DFT results

PBEsol predicts that tetragonal BaSr2Zn [P4/mmm] (remark: without LO-TO splitting) has an ω_max(Γ) of 110 cm-1.
MACE-MPA-0 (machine-learned potential) predicts that monoclinic Pb3S2Te [C2/c] (remark: without LO-TO splitting) has an ω_max(Γ) of 187 cm-1.
PBEsol gives hexagonal Mg3Y3AuCu2 [P-62m] (remark: without LO-TO splitting) an ω_max(Γ) of 281 cm-1.
SevenNet-l3i5 (machine-learned potential) predicts that tetragonal BaNiRuGe2 [I-4m2] (remark: doubtful: it relaxed to a cell whose proportions differ from the given one's by over 8%; without LO-TO splitting) has an ω_max(Γ) of 281 cm-1.
PBEsol predicts that tetragonal Ba2CaCu2ZnO6 [P4/mmm] (remark: without LO-TO splitting) has an ω_max(Γ) of 766 cm-1.
MACE-MPA-0 (machine-learned potential) predicts that CsInVCl6 [P312] (remark: not the ground state; without LO-TO splitting) has an ω_max(Γ) of 257 cm-1.
PBEsol gives tetragonal Y5PdIn4 [P4/mmm] (remark: without LO-TO splitting) an ω_max(Γ) of 170 cm-1.
MACE-MPA-0+D3(BJ) (machine-learned potential) predicts that orthorhombic InAl4P2As3 [Imm2] (remark: without LO-TO splitting) has an ω_max(Γ) of 418 cm-1.
PBEsol gives trigonal MgZn2P2 [P-3m1] (remark: without LO-TO splitting) an ω_max(Γ) of 296 cm-1.
PBEsol gives rhombohedral Ag6Cu [R-3m] (remark: without LO-TO splitting) an ω_max(Γ) of 210 cm-1.
PBEsol predicts that MgLa3Zn4 [R-3m] (remark: without LO-TO splitting) has an ω_max(Γ) of 179 cm-1.
LDA gives rhombohedral CaBi2O4 [R-3m] (remark: without LO-TO splitting) an ω_max(Γ) of 670 cm-1.
PBEsol predicts that hexagonal BaAuSn [P-6m2] (remark: without LO-TO splitting) has an ω_max(Γ) of 136 cm-1.
MACE-MPA-0 (machine-learned potential) predicts that tetragonal MnRh2Sb (remark: without LO-TO splitting) has an ω_max(Γ) of 202 cm-1.
MACE-MPA-0 (machine-learned potential) predicts that WIrRh [P21/m] (remark: without LO-TO splitting) has an ω_max(Γ) of 192 cm-1.
PET-OMat-S (machine-learned potential) predicts that tetragonal ZrPd5In4 [P4/mmm] (remark: without LO-TO splitting) has an ω_max(Γ) of 179 cm-1.
PBEsol gives monoclinic Ni3Cu4 [C2/m] (remark: without LO-TO splitting) an ω_max(Γ) of 301 cm-1.
PBEsol gives tetragonal IrNi [I41/amd] (remark: without LO-TO splitting) an ω_max(Γ) of 256 cm-1.
PBEsol gives Ag4Sn [I4/m] (remark: without LO-TO splitting) an ω_max(Γ) of 143 cm-1.
PET-MAD-S 1.6 (machine-learned potential) gives orthorhombic Sr2HfS4 [Pbam] (remark: without LO-TO splitting) an ω_max(Γ) of 348 cm-1.
PET-OMat-S (machine-learned potential) gives rhombohedral InNiO3 [R3c] (remark: without LO-TO splitting) an ω_max(Γ) of 550 cm-1.
PBEsol gives B2CS [I-42d] (remark: without LO-TO splitting) an ω_max(Γ) of 1019 cm-1.
PET-OMat-S (machine-learned potential) predicts that monoclinic MgSbSe2I [C2/m] (remark: without LO-TO splitting) has an ω_max(Γ) of 254 cm-1.
MACE-MPA-0 (machine-learned potential) predicts that tetragonal MgFe4Rh5 [P4/mmm] (remark: without LO-TO splitting) has an ω_max(Γ) of 296 cm-1.
PBEsol gives cubic SrIrSi [P213] (remark: without LO-TO splitting) an ω_max(Γ) of 402 cm-1.
PBEsol gives Zn5S2SeTe2 [I-4m2] (remark: without LO-TO splitting) an ω_max(Γ) of 295 cm-1.
PET-OMat-S (machine-learned potential) predicts that tetragonal RuPt4Pd [P4/mmm] (remark: without LO-TO splitting) has an ω_max(Γ) of 211 cm-1.
PBEsol predicts that tetragonal Cr3B2 [P4/mbm] (remark: without LO-TO splitting) has an ω_max(Γ) of 778 cm-1.
PBEsol predicts that Cu2SnBi [P-3m1] (remark: without LO-TO splitting) has an ω_max(Γ) of 225 cm-1.
PET-MAD-S 1.6 (machine-learned potential) predicts that tetragonal TiPd4 [I4/m] (remark: without LO-TO splitting) has an ω_max(Γ) of 197 cm-1.
PET-MAD-S 1.6+D3(BJ) (machine-learned potential) gives tetragonal Fr4HfTe4 [I-42m] (remark: without LO-TO splitting) an ω_max(Γ) of 187 cm-1.
MACE-MPA-0 (machine-learned potential) gives Cr5Co [Cmmm] (remark: without LO-TO splitting) an ω_max(Γ) of 248 cm-1.